Simulation summary

Task: estimate the DFT (r2SCAN) result for ZnSe (space group F-43m) doped with 6.9×10²⁰ cm⁻³ In occupying 3.12% of the Zn sublattice (periodic array of neutral dopants, at the undoped r2SCAN lattice, site symmetry -43m) (remark: not checked against measurements).
Answer: interatomic distance from In averaged over its first nearest neighbors (1NN) 2.689 Å, magnitude of the In off-centring from the lattice site 0.00 Å, magnetic moment per dopant atom 0.68 μ_B and average nearest-neighbor distance of the replaced atom in the undoped crystal 2.454 Å